Relaxed structures from a DFT study of Mn substituting for Al at the coincidence interface of RuAl(110) with Ti(0001)

They can include metastable forms and reference structures, such as a clean host or a free molecule. Learned potentials proposed many of the starting structures, and made any amorphous part.

A periodic cell (Al59MnRu60Ti72, net moment 2.5 μB), relaxed in r2SCAN with the first 38 atoms held:
192
Lattice="8.9482 4.2182 0 -2.9827 12.6547 0 -0.1492 -0.9537 22.2344" pbc="T T T"
Ti 2.856 1.254 19.24
Ti 2.778 13.701 19.25
Ti -0.05 1.439 19.283
Ti -1.22 3.969 19.327
Ti 4.975 8.47 19.323
Ti 6.72 10.925 19.283
Ti 3.974 11.203 19.319
Ti 5.659 13.474 19.33
Ti 6.041 5.853 19.366
Ti 3.259 6.085 19.406
Ti 0.498 6.358 19.377
Ti 2.273 8.807 19.404
Ti -0.477 9.043 19.405
Ti 7.348 3.346 19.546
Ti 4.458 3.516 19.536
Ti 1.592 3.727 19.467
Ti 1.17 11.446 19.471
Ti -1.696 11.624 19.53
Ru 5.856 7.551 21.419
Ru 5.816 11.782 21.43
Ru -0.094 3.385 21.458
Ru 2.894 3.369 21.535
Ru -0.136 7.584 21.454
Ru 2.866 7.565 21.456
Ru -0.166 11.747 21.544
Ru 2.815 11.728 21.479
Ru -0.139 -0.886 21.566
Ru 5.859 3.344 21.566
Al 1.38 1.241 21.705
Al 4.337 1.221 21.696
Al -1.605 5.46 21.748
Al 4.301 13.88 21.736
Al 4.407 5.44 21.793
Al 7.379 5.45 21.752
Al 1.424 5.458 21.792
Al -1.681 9.682 21.786
Al 1.304 9.677 21.804
Al 4.324 9.673 21.759
Ru 0.037 2.195 1.523
Ru 3.005 2.185 1.506
Al 1.523 4.298 1.512
Al 4.505 4.291 1.536
Al 7.478 4.292 1.544
Ru 0.025 6.404 1.54
Ru 6.011 6.41 1.548
Al -1.485 8.508 1.496
Al 1.511 8.512 1.502
Al 4.507 8.516 1.493
Al 7.493 8.518 1.492
Ru 5.988 10.619 1.533
Al -1.48 12.731 1.537
Al 1.505 12.726 1.515
Al 4.482 12.724 1.494
Ru 2.989 14.828 1.516
Ru 5.961 14.83 1.542
Ru 3.023 6.405 1.561
Ru 0 10.617 1.563
Ru 3.001 10.618 1.553
Ru 0.018 0.071 3.63
Al 1.52 2.182 3.65
Al 4.491 2.181 3.649
Ru 0.029 4.293 3.619
Ru 3.007 4.293 3.626
Ru 5.988 4.29 3.632
Ru 0.016 8.507 3.613
Ru 3.008 8.51 3.612
Ru 5.995 8.513 3.612
Ru 0.019 12.723 3.624
Ru 2.999 12.725 3.62
Ru 5.981 12.725 3.614
Al -1.466 6.4 3.668
Al 1.516 6.402 3.671
Al 4.508 6.402 3.673
Al 7.49 6.402 3.664
Al -1.485 10.615 3.674
Al 1.507 10.615 3.675
Al 4.497 10.618 3.671
Al 4.484 14.834 3.663
Al 1.528 4.294 5.73
Al 4.498 4.294 5.733
Al 7.474 4.292 5.735
Al -1.474 8.511 5.721
Al 1.513 8.513 5.716
Al 4.502 8.513 5.714
Al 7.495 8.514 5.717
Al -1.476 12.727 5.722
Al 1.498 12.729 5.72
Al 4.491 12.727 5.718
Ru 0.027 2.18 5.762
Ru 3.004 2.186 5.758
Ru 0.031 6.406 5.777
Ru 3.011 6.406 5.772
Ru 5.993 6.4 5.77
Ru 0.014 10.615 5.778
Ru 3 10.619 5.777
Ru 5.992 10.621 5.776
Ru 3 14.843 5.764
Ru 5.981 14.841 5.775
Al 1.513 2.182 7.845
Al 4.488 2.184 7.848
Ru 0.056 4.298 7.848
Ru 3.005 8.511 7.837
Ru 6.006 8.511 7.827
Ru 2.976 12.722 7.829
Ru 5.983 12.722 7.844
Ru -0.01 0.061 7.877
Ru 3.037 4.301 7.876
Ru 6.011 4.294 7.893
Al -1.454 6.398 7.889
Al 1.532 6.403 7.897
Al 4.51 6.405 7.879
Al 7.493 6.402 7.859
Ru 0.024 8.508 7.852
Al -1.484 10.61 7.893
Al 1.498 10.614 7.897
Al 4.494 10.617 7.885
Ru -0.016 12.72 7.85
Al 4.484 14.827 7.872
Al 4.545 8.51 9.818
Al 7.544 8.499 9.83
Al 1.446 12.728 9.832
Al 4.427 12.707 9.822
Al 1.576 4.297 9.879
Al 4.534 4.305 9.939
Al -1.481 8.483 9.86
Al 1.526 8.502 9.873
Al -1.542 12.711 9.895
Mn 7.471 4.277 10.011
Ru 0.03 2.186 10.057
Ru 2.987 2.176 10.054
Ru 6.042 6.436 10.079
Ru 2.976 14.813 10.061
Ru 5.936 14.767 10.118
Ru 0.042 6.379 10.192
Ru 3.049 6.451 10.157
Ru -0.007 10.615 10.207
Ru 2.985 10.617 10.175
Ru 5.992 10.593 10.166
Ti 4.41 2.045 12.061
Ti 1.512 2.197 12.068
Ti 7.572 6.596 12.095
Ti 4.308 14.51 12.109
Ti 4.715 6.753 12.151
Ti 6.374 9.182 12.207
Ti 3.639 9.412 12.23
Ti -1.828 10.052 12.242
Ti 5.411 11.886 12.232
Ti 2.647 12.136 12.215
Ti 0.227 4.744 12.27
Ti 1.925 7.023 12.326
Ti -0.814 7.317 12.325
Ti 0.942 9.766 12.321
Ti -0.132 12.361 12.259
Ti -0.073 -0.091 12.356
Ti 6.032 4.297 12.381
Ti 3.087 4.514 12.357
Ti 2.898 1.31 14.503
Ti 0.05 1.531 14.542
Ti 5.558 13.474 14.525
Ti 2.751 13.726 14.493
Ti 4.532 3.604 14.638
Ti 1.678 3.818 14.615
Ti -1.14 4.05 14.583
Ti 6.188 5.95 14.573
Ti 3.374 6.155 14.615
Ti 0.556 6.368 14.642
Ti 5.011 8.463 14.581
Ti 2.215 8.711 14.628
Ti -0.588 8.978 14.588
Ti 6.677 10.833 14.587
Ti 3.888 11.087 14.553
Ti 1.1 11.365 14.613
Ti -1.688 11.608 14.618
Ti 7.392 3.374 14.66
Ti 4.339 1.964 16.97
Ti 1.473 2.187 16.985
Ti 7.588 6.619 16.988
Ti 4.801 6.867 17.018
Ti -0.785 7.394 17.018
Ti 6.475 9.257 17.016
Ti 3.682 9.513 17
Ti 0.888 9.746 17.042
Ti -1.916 9.961 17.03
Ti 5.335 11.856 16.975
Ti 2.519 12.061 17.011
Ti 4.205 14.394 16.999
Ti -0.129 -0.184 17.097
Ti 5.975 4.262 17.116
Ti 3.146 4.497 17.119
Ti 0.34 4.763 17.078
Ti 2.011 7.135 17.069
Ti -0.292 12.262 17.063

A periodic cell (Al59MnRu60Ti72, net moment 2.5 μB), relaxed in r2SCAN with the first 38 atoms held:
192
Lattice="8.9482 4.2182 0 -2.9827 12.6547 0 -0.1492 -0.9537 22.2344" pbc="T T T"
Ti 2.856 1.254 19.24
Ti 2.778 13.701 19.25
Ti -0.05 1.439 19.283
Ti -1.22 3.969 19.327
Ti 4.975 8.47 19.323
Ti 6.72 10.925 19.283
Ti 3.974 11.203 19.319
Ti 5.659 13.474 19.33
Ti 6.041 5.853 19.366
Ti 3.259 6.085 19.406
Ti 0.498 6.358 19.377
Ti 2.273 8.807 19.404
Ti -0.477 9.043 19.405
Ti 7.348 3.346 19.546
Ti 4.458 3.516 19.536
Ti 1.592 3.727 19.467
Ti 1.17 11.446 19.471
Ti -1.696 11.624 19.53
Ru 5.856 7.551 21.419
Ru 5.816 11.782 21.43
Ru -0.094 3.385 21.458
Ru 2.894 3.369 21.535
Ru -0.136 7.584 21.454
Ru 2.866 7.565 21.456
Ru -0.166 11.747 21.544
Ru 2.815 11.728 21.479
Ru -0.139 -0.886 21.566
Ru 5.859 3.344 21.566
Al 1.38 1.241 21.705
Al 4.337 1.221 21.696
Al -1.605 5.46 21.748
Al 4.301 13.88 21.736
Al 4.407 5.44 21.793
Al 7.379 5.45 21.752
Al 1.424 5.458 21.792
Al -1.681 9.682 21.786
Al 1.304 9.677 21.804
Al 4.324 9.673 21.759
Ru 0.038 2.197 1.522
Ru 3.006 2.186 1.506
Al 1.525 4.3 1.511
Al 4.506 4.293 1.535
Al 7.48 4.294 1.544
Ru 0.026 6.406 1.54
Ru 6.012 6.413 1.549
Al -1.483 8.511 1.495
Al 1.513 8.515 1.502
Al 4.506 8.517 1.494
Al 7.492 8.52 1.49
Ru 5.989 10.623 1.533
Al -1.478 12.733 1.538
Al 1.504 12.728 1.516
Al 4.481 12.726 1.493
Ru 2.99 14.831 1.516
Ru 5.963 14.832 1.542
Ru 3.024 6.408 1.561
Ru 0.001 10.618 1.564
Ru 3.001 10.621 1.553
Ru 0.022 0.075 3.631
Al 1.522 2.188 3.649
Al 4.494 2.185 3.65
Ru 0.029 4.3 3.614
Ru 3.011 4.297 3.625
Ru 5.99 4.294 3.631
Ru 0.019 8.511 3.613
Ru 3.008 8.513 3.614
Ru 5.998 8.517 3.612
Ru 0.018 12.73 3.628
Ru 3.002 12.73 3.62
Ru 5.981 12.728 3.612
Al -1.465 6.405 3.666
Al 1.518 6.406 3.67
Al 4.509 6.407 3.674
Al 7.494 6.406 3.663
Al -1.483 10.619 3.675
Al 1.508 10.621 3.677
Al 4.498 10.62 3.671
Al 4.485 14.839 3.661
Al 1.524 4.302 5.72
Al 4.504 4.301 5.734
Al 7.48 4.3 5.734
Al -1.47 8.517 5.718
Al 1.516 8.519 5.718
Al 4.506 8.521 5.715
Al 7.5 8.519 5.716
Al -1.481 12.735 5.733
Al 1.503 12.734 5.72
Al 4.494 12.736 5.719
Ru 0.031 2.192 5.759
Ru 3.007 2.197 5.759
Ru 0.032 6.414 5.774
Ru 3.012 6.408 5.775
Ru 5.995 6.407 5.768
Ru 0.015 10.623 5.779
Ru 3.004 10.626 5.778
Ru 5.996 10.628 5.774
Ru 5.982 14.842 5.772
Ru 3.003 14.851 5.766
Al 1.523 2.193 7.845
Al 7.495 6.409 7.849
Ru 3.009 8.524 7.838
Ru 6.022 8.523 7.826
Ru -0.005 12.729 7.847
Ru 2.989 12.733 7.831
Ru 5.988 12.734 7.843
Ru -0.003 0.074 7.875
Al 4.488 2.19 7.855
Ru 0.068 4.308 7.851
Ru 3.045 4.314 7.878
Ru 5.971 4.299 7.893
Al -1.448 6.411 7.89
Al 1.533 6.417 7.895
Al 4.511 6.419 7.876
Ru 0.022 8.52 7.851
Al -1.484 10.623 7.897
Al 1.503 10.627 7.895
Al 4.502 10.625 7.883
Al 4.485 14.841 7.876
Al 4.566 8.525 9.812
Al 7.557 8.511 9.832
Al 1.454 12.74 9.833
Al 4.447 12.72 9.825
Al 1.595 4.319 9.901
Al 7.447 4.29 9.937
Al -1.482 8.507 9.87
Al 1.526 8.524 9.862
Al -1.521 12.73 9.873
Mn 4.513 4.32 10.014
Ru 0.045 2.203 10.054
Ru 3.005 2.196 10.053
Ru 6.026 6.442 10.066
Ru 3.065 6.482 10.121
Ru 2.958 14.816 10.073
Ru 0.052 6.404 10.191
Ru 0.002 10.635 10.208
Ru 2.996 10.623 10.169
Ru 6.003 10.603 10.164
Ru 5.953 14.796 10.158
Ti 4.402 2.013 12.094
Ti 1.509 2.186 12.062
Ti 7.565 6.555 12.073
Ti 4.694 6.744 12.125
Ti 4.281 14.477 12.125
Ti 6.355 9.156 12.211
Ti 3.606 9.389 12.214
Ti 5.379 11.845 12.241
Ti 2.624 12.112 12.214
Ti -0.031 -0.12 12.336
Ti 0.205 4.716 12.279
Ti 1.9 6.97 12.282
Ti -0.84 7.279 12.334
Ti 0.91 9.724 12.309
Ti -1.847 10.012 12.291
Ti -0.165 12.339 12.255
Ti 5.961 4.28 12.38
Ti 3.132 4.468 12.373
Ti 2.88 1.284 14.507
Ti 0.043 1.514 14.523
Ti 5.541 13.446 14.535
Ti 2.741 13.699 14.503
Ti 7.39 3.367 14.626
Ti 1.672 3.803 14.615
Ti -1.156 4.021 14.579
Ti 6.164 5.934 14.563
Ti 3.363 6.132 14.614
Ti 0.545 6.346 14.637
Ti 4.993 8.455 14.579
Ti 2.203 8.677 14.613
Ti -0.597 8.948 14.601
Ti 6.667 10.81 14.592
Ti 3.868 11.062 14.553
Ti 1.085 11.339 14.604
Ti -1.704 11.582 14.637
Ti 4.528 3.573 14.673
Ti 4.329 1.949 16.982
Ti 1.469 2.177 16.982
Ti 7.582 6.609 16.984
Ti 4.795 6.855 17.012
Ti -0.79 7.383 17.023
Ti 6.469 9.245 17.017
Ti 3.676 9.501 17
Ti 0.885 9.735 17.038
Ti -1.918 9.947 17.04
Ti 5.327 11.845 16.974
Ti 2.517 12.05 17.012
Ti 4.203 14.396 16.997
Ti -0.134 -0.192 17.095
Ti 5.977 4.253 17.117
Ti 3.14 4.492 17.121
Ti 0.332 4.752 17.078
Ti 2.006 7.123 17.061
Ti -0.294 12.253 17.063

A periodic cell (Al59MnRu60Ti72, net moment 2.6 μB), relaxed in r2SCAN with the first 38 atoms held:
192
Lattice="8.9482 4.2182 0 -2.9827 12.6547 0 -0.1492 -0.9537 22.2344" pbc="T T T"
Ti 2.856 1.254 19.24
Ti 2.778 13.701 19.25
Ti -0.05 1.439 19.283
Ti -1.22 3.969 19.327
Ti 4.975 8.47 19.323
Ti 6.72 10.925 19.283
Ti 3.974 11.203 19.319
Ti 5.659 13.474 19.33
Ti 6.041 5.853 19.366
Ti 3.259 6.085 19.406
Ti 0.498 6.358 19.377
Ti 2.273 8.807 19.404
Ti -0.477 9.043 19.405
Ti 7.348 3.346 19.546
Ti 4.458 3.516 19.536
Ti 1.592 3.727 19.467
Ti 1.17 11.446 19.471
Ti -1.696 11.624 19.53
Ru 5.856 7.551 21.419
Ru 5.816 11.782 21.43
Ru -0.094 3.385 21.458
Ru 2.894 3.369 21.535
Ru -0.136 7.584 21.454
Ru 2.866 7.565 21.456
Ru -0.166 11.747 21.544
Ru 2.815 11.728 21.479
Ru -0.139 -0.886 21.566
Ru 5.859 3.344 21.566
Al 1.38 1.241 21.705
Al 4.337 1.221 21.696
Al -1.605 5.46 21.748
Al 4.301 13.88 21.736
Al 4.407 5.44 21.793
Al 7.379 5.45 21.752
Al 1.424 5.458 21.792
Al -1.681 9.682 21.786
Al 1.304 9.677 21.804
Al 4.324 9.673 21.759
Ru 0.035 2.188 1.522
Ru 3.003 2.179 1.506
Al 1.523 4.292 1.513
Al 4.502 4.286 1.537
Al 7.476 4.287 1.544
Ru 0.024 6.397 1.54
Ru 6.009 6.404 1.549
Al -1.486 8.503 1.496
Al 1.508 8.507 1.502
Al 4.503 8.51 1.493
Al 7.492 8.513 1.491
Ru 5.987 10.613 1.533
Al -1.482 12.726 1.538
Al 1.5 12.721 1.514
Al 4.481 12.719 1.493
Ru 2.987 14.824 1.516
Ru 5.96 14.824 1.542
Ru 3.022 6.4 1.561
Ru -0.003 10.611 1.563
Ru 2.999 10.613 1.552
Ru 0.014 0.061 3.632
Al 4.487 2.17 3.648
Ru 0.026 4.282 3.618
Ru 3.006 4.28 3.631
Ru 5.983 4.28 3.634
Ru 0.014 8.499 3.614
Ru 3.002 8.501 3.612
Ru 5.992 8.503 3.609
Ru 0.012 12.714 3.625
Ru 2.996 12.712 3.616
Ru 5.976 12.714 3.615
Al 1.515 2.172 3.65
Al -1.47 6.391 3.668
Al 1.513 6.391 3.671
Al 4.504 6.392 3.674
Al 7.488 6.391 3.664
Al -1.489 10.605 3.676
Al 1.502 10.605 3.674
Al 4.492 10.606 3.669
Al 4.479 14.824 3.661
Al 1.523 4.281 5.729
Al 4.5 4.278 5.746
Al 7.466 4.277 5.74
Al -1.477 8.495 5.721
Al 1.505 8.498 5.718
Al 4.495 8.499 5.711
Al 7.489 8.498 5.714
Al -1.488 12.712 5.727
Al 1.499 12.712 5.712
Al 4.479 12.714 5.716
Ru 0.022 2.164 5.764
Ru 2.998 2.164 5.761
Ru 0.024 6.39 5.778
Ru 3.006 6.39 5.774
Ru 5.989 6.39 5.767
Ru 0.01 10.606 5.78
Ru 2.994 10.601 5.774
Ru 5.984 10.607 5.773
Ru 2.992 14.824 5.76
Ru 5.974 14.826 5.774
Al 4.476 2.164 7.848
Ru 0.042 4.277 7.845
Ru 3 8.489 7.838
Ru 5.997 8.493 7.822
Ru 2.957 12.703 7.833
Ru 5.96 12.701 7.834
Ru 0.026 0.045 7.891
Al 1.512 2.164 7.853
Ru 3.024 4.28 7.875
Ru 6.001 4.275 7.895
Al -1.467 6.381 7.886
Al 1.526 6.38 7.897
Al 4.502 6.383 7.882
Al 7.489 6.38 7.859
Ru 0.019 8.484 7.856
Al -1.489 10.582 7.889
Al 1.493 10.59 7.895
Al 4.48 10.595 7.885
Ru -0.029 12.695 7.856
Al 4.472 14.813 7.859
Al -1.524 8.449 9.839
Al 4.537 8.482 9.824
Al 7.527 8.48 9.823
Al 4.412 12.692 9.819
Al 1.564 4.271 9.876
Al 4.515 4.285 9.922
Al 1.529 8.469 9.875
Al 1.412 12.694 9.854
Al 7.483 4.257 9.953
Mn -1.518 12.679 9.986
Ru 2.972 2.149 10.058
Ru 0.049 2.169 10.062
Ru 6.026 6.421 10.095
Ru 2.951 14.786 10.065
Ru 5.94 14.754 10.092
Ru 0.029 6.354 10.193
Ru 3.038 6.417 10.171
Ru -0.033 10.536 10.154
Ru 2.975 10.602 10.182
Ru 5.971 10.574 10.163
Ti 4.41 2.049 12.072
Ti 1.515 2.229 12.093
Ti 7.581 6.586 12.085
Ti 4.318 14.536 12.085
Ti 4.732 6.79 12.192
Ti 6.408 9.191 12.21
Ti 3.678 9.456 12.243
Ti -1.785 10.109 12.172
Ti 5.442 11.907 12.224
Ti 2.695 12.168 12.213
Ti 0.238 4.769 12.258
Ti 1.952 7.053 12.345
Ti -0.775 7.378 12.3
Ti 0.979 9.825 12.3
Ti -0.148 12.402 12.298
Ti -0.025 -0.076 12.376
Ti 5.992 4.314 12.386
Ti 3.1 4.539 12.352
Ti 2.9 1.334 14.524
Ti 5.583 13.506 14.506
Ti 2.771 13.752 14.493
Ti 0.07 1.55 14.55
Ti 7.395 3.398 14.643
Ti 4.531 3.619 14.648
Ti 1.691 3.853 14.62
Ti -1.123 4.052 14.578
Ti 6.2 5.968 14.567
Ti 3.389 6.172 14.625
Ti 0.558 6.391 14.638
Ti 5.026 8.49 14.59
Ti 2.227 8.739 14.622
Ti -0.576 9.01 14.567
Ti 6.701 10.854 14.579
Ti 3.906 11.117 14.557
Ti 1.128 11.399 14.601
Ti -1.678 11.609 14.636
Ti 4.345 1.971 16.974
Ti 1.476 2.199 16.99
Ti 7.591 6.627 16.989
Ti 4.807 6.875 17.025
Ti -0.778 7.407 17.016
Ti 6.482 9.268 17.014
Ti 3.686 9.521 17
Ti 0.889 9.758 17.037
Ti -1.915 9.96 17.022
Ti 5.34 11.866 16.971
Ti 2.522 12.067 17.012
Ti 4.214 14.403 16.991
Ti -0.126 -0.176 17.096
Ti 5.98 4.266 17.118
Ti 3.151 4.505 17.122
Ti 0.343 4.775 17.076
Ti 2.016 7.143 17.069
Ti -0.287 12.269 17.067

A periodic cell (Al59MnRu60Ti72, net moment 2.8 μB), relaxed in r2SCAN with the first 38 atoms held:
192
Lattice="8.9482 4.2182 0 -2.9827 12.6547 0 -0.1492 -0.9537 22.2344" pbc="T T T"
Ti 2.856 1.254 19.24
Ti 2.778 13.701 19.25
Ti -0.05 1.439 19.283
Ti -1.22 3.969 19.327
Ti 4.975 8.47 19.323
Ti 6.72 10.925 19.283
Ti 3.974 11.203 19.319
Ti 5.659 13.474 19.33
Ti 6.041 5.853 19.366
Ti 3.259 6.085 19.406
Ti 0.498 6.358 19.377
Ti 2.273 8.807 19.404
Ti -0.477 9.043 19.405
Ti 7.348 3.346 19.546
Ti 4.458 3.516 19.536
Ti 1.592 3.727 19.467
Ti 1.17 11.446 19.471
Ti -1.696 11.624 19.53
Ru 5.856 7.551 21.419
Ru 5.816 11.782 21.43
Ru -0.094 3.385 21.458
Ru 2.894 3.369 21.535
Ru -0.136 7.584 21.454
Ru 2.866 7.565 21.456
Ru -0.166 11.747 21.544
Ru 2.815 11.728 21.479
Ru -0.139 -0.886 21.566
Ru 5.859 3.344 21.566
Al 1.38 1.241 21.705
Al 4.337 1.221 21.696
Al -1.605 5.46 21.748
Al 4.301 13.88 21.736
Al 4.407 5.44 21.793
Al 7.379 5.45 21.752
Al 1.424 5.458 21.792
Al -1.681 9.682 21.786
Al 1.304 9.677 21.804
Al 4.324 9.673 21.759
Ru 0.04 2.202 1.522
Ru 3.008 2.193 1.505
Al 1.528 4.305 1.512
Al 4.509 4.299 1.536
Al 7.483 4.3 1.545
Ru 0.029 6.412 1.54
Ru 6.014 6.418 1.548
Al -1.48 8.516 1.495
Al 1.515 8.52 1.503
Al 4.508 8.523 1.493
Al 7.497 8.525 1.489
Ru 5.991 10.628 1.532
Al -1.477 12.739 1.539
Al 1.505 12.734 1.515
Al 4.485 12.731 1.492
Ru 2.993 14.837 1.516
Ru 5.965 14.837 1.542
Ru 3.027 6.414 1.561
Ru 0.002 10.625 1.564
Ru 3.003 10.628 1.553
Ru 0.023 0.088 3.635
Al 1.527 2.199 3.649
Al 4.498 2.197 3.649
Ru 0.036 4.31 3.615
Ru 3.016 4.307 3.627
Ru 5.995 4.305 3.633
Ru 0.023 8.521 3.614
Ru 3.014 8.524 3.615
Ru 6.002 8.53 3.607
Ru 0.024 12.742 3.627
Ru 3.006 12.74 3.617
Ru 5.987 12.738 3.612
Al -1.46 6.416 3.666
Al 1.523 6.418 3.671
Al 4.515 6.418 3.673
Al 7.498 6.419 3.661
Al -1.479 10.632 3.675
Al 1.513 10.63 3.676
Al 4.504 10.632 3.669
Al 4.49 14.85 3.662
Al 1.535 4.318 5.723
Al 4.513 4.317 5.738
Al 7.479 4.316 5.746
Al -1.461 8.533 5.72
Al 1.521 8.537 5.718
Al 4.521 8.535 5.712
Al 7.501 8.536 5.708
Al -1.474 12.749 5.73
Al 4.503 12.75 5.716
Al 1.51 12.751 5.718
Ru 0.037 2.213 5.76
Ru 3.013 2.214 5.76
Ru 0.038 6.423 5.778
Ru 3.019 6.423 5.774
Ru 6.005 6.428 5.763
Ru 0.023 10.64 5.779
Ru 3.014 10.641 5.774
Ru 6.004 10.646 5.772
Ru 3.008 14.861 5.763
Ru 5.987 14.859 5.774
Al 1.524 2.21 7.85
Al 7.509 6.429 7.849
Ru 3.037 8.544 7.827
Ru 6.043 8.543 7.831
Ru 0.01 12.751 7.843
Ru 2.999 12.753 7.826
Ru 5.995 12.757 7.844
Ru 0.012 0.093 7.872
Al 4.494 2.213 7.856
Ru 0.083 4.334 7.858
Ru 3.009 4.33 7.89
Ru 5.983 4.319 7.893
Al -1.44 6.437 7.892
Al 1.539 6.447 7.894
Al 4.525 6.434 7.863
Ru 0.028 8.545 7.853
Al -1.476 10.646 7.898
Al 1.518 10.644 7.889
Al 4.518 10.648 7.882
Al 4.493 14.863 7.879
Al 4.587 8.54 9.812
Al 1.571 8.56 9.835
Al 4.454 12.749 9.829
Al 1.472 12.758 9.825
Al 7.468 4.309 9.918
Al -1.478 8.541 9.874
Al 7.594 8.551 9.859
Al -1.509 12.755 9.871
Al 4.498 4.34 9.951
Mn 1.571 4.352 9.99
Ru 0.062 2.231 10.055
Ru 2.986 2.211 10.055
Ru 0.084 6.49 10.146
Ru 3.066 6.497 10.098
Ru 6.051 6.467 10.067
Ru 2.975 14.833 10.092
Ru 3.019 10.643 10.162
Ru 6.016 10.622 10.172
Ru 0.018 10.66 10.201
Ru 5.963 14.825 10.174
Ti 4.388 2.006 12.075
Ti 1.507 2.161 12.094
Ti 7.563 6.549 12.074
Ti 4.682 6.713 12.106
Ti 1.855 6.931 12.212
Ti 6.318 9.125 12.219
Ti 3.575 9.359 12.21
Ti 2.59 12.082 12.216
Ti -0.177 12.316 12.244
Ti 4.269 14.452 12.167
Ti -0.048 -0.133 12.329
Ti 0.23 4.658 12.329
Ti -0.883 7.21 12.318
Ti 0.866 9.668 12.277
Ti -1.87 9.987 12.308
Ti 5.352 11.81 12.251
Ti 5.999 4.271 12.379
Ti 3.068 4.448 12.386
Ti 2.881 1.26 14.508
Ti 0.026 1.496 14.526
Ti 5.525 13.419 14.546
Ti 2.72 13.678 14.505
Ti 7.384 3.35 14.638
Ti 4.526 3.566 14.646
Ti -1.174 4.011 14.591
Ti 6.148 5.925 14.552
Ti 3.337 6.125 14.594
Ti 0.535 6.324 14.631
Ti 4.972 8.438 14.583
Ti 2.18 8.657 14.6
Ti -0.611 8.916 14.594
Ti 6.65 10.789 14.596
Ti 3.853 11.043 14.557
Ti 1.064 11.3 14.593
Ti -1.72 11.571 14.634
Ti 1.666 3.772 14.654
Ti 4.325 1.952 16.977
Ti 1.461 2.16 16.993
Ti 7.578 6.602 16.983
Ti 4.787 6.847 17.009
Ti 2.001 7.114 17.049
Ti -0.795 7.373 17.019
Ti 6.458 9.237 17.023
Ti 3.665 9.492 16.999
Ti 0.879 9.724 17.034
Ti -1.921 9.938 17.038
Ti 5.321 11.837 16.977
Ti 2.507 12.044 17.008
Ti 4.198 14.386 17.003
Ti -0.138 -0.2 17.096
Ti 5.973 4.245 17.117
Ti 3.143 4.488 17.121
Ti 0.325 4.747 17.086
Ti -0.294 12.245 17.061
